Computed values

compound  space group  system  method  average linear-response Hubbard U [eV]  average metal–ligand intersite Hubbard V from linear response [eV]  d-state share of the valence band edge calculated with PBEsol+U+V [%]
CaFeHfSb₂P₆O₂₄  R3, no. 146  element: Fe  PBEsol+U+V  8.19  1.33  29
V₃Ca₅O₁₃  P6₃/m, no. 176  element: V  PBEsol+U+V  6.25  1.83  0.00
Fe-microcline (FeKSi₃O₈)  -  element: Fe  PBEsol+U+V  6.43  1.72  6
TiMn₂O₅  Cmcm, no. 63  element: Mn  PBEsol+U+V  7.12  1.19  20
FeNi₂₄Zn₅O₃₀  C2/m, no. 12  element: Fe  PBEsol+U+V  6.75  0.64  15